| Crystal | System | Theory | Remark | Binding energy (positive if bound) relative to interstitial H 2.8 Å into the amorphous SiO2 (Fermi level at mid-gap of orthorhombic Hf0.5Zr0.5O2) [eV] |
|---|---|---|---|---|
| oxygen vacancy with an added hydrogen atom near the interface of orthorhombic Hf0.5Zr0.5O2(100) deposited on amorphous SiO2 | distance from interface 1 into the amorphous SiO2: 5.7 Å | HSE06 hybrid DFT | one site in one model; includes a wider rearrangement of the stack; not checked against measurements | -0.07 |